Calculated properties

r2SCAN+U run on Ni₂InSbO₆ (space group R3) finished: magnetic moment per atom = 0.00 μB per atom
r2SCAN run on La3MnFeS7 (space group P63) finished: magnetic moment per atom = 0.00 μB per atom